Computed values

La4Sc (I4/mmm), (110) surface, 7.7 Å film by DFT-r2SCAN → surface energy 0.81 J/m2